DFT results

r2SCAN meta-GGA run on Ge2WSe7 (Pc) finished: density = 4.83 g/cm³, energy above competing phases = 33 meV/atom, cohesive energy = 3.68 eV/atom
r2SCAN meta-GGA run on CoRhAs (Pnma), (101) surface finished: surface energy = 1.2 J/m2